Task: estimate the WC result for MnNi6Ga (P-6m2).
Answer: N(E) within ~0.4 eV of EF 1.132 states/eV per atom, spin polarization near the Fermi level -3.05 % and maximum site-projected spin moment 2.989 μB

Q: What does BLYP give for trigonal LuPdAl (#157)?
A: The N(E) within ~0.4 eV of EF is 0.627 states/eV per atom.

Task: estimate the DFT (r2SCAN) result for orthorhombic CuCoTiSe4 (#74).
Answer: N(E) within ~0.4 eV of EF 0.381 states/eV per atom

Q: What does BEEF-vdW give for orthorhombic ordered W0.625Mo0.375 (#25)?
A: The N(E) within ~0.4 eV of EF is 0.542 states/eV per atom.